tetragonal LaZnAlGaPb [P4mm]
functional: r²SCAN
formation energy per atom: -0.33 eV/atom

tetragonal Ba3GeSe4 [P4/mmm]
functional: MACE-MPA-0 (machine-learned potential)
formation energy per atom: -1.48 eV/atom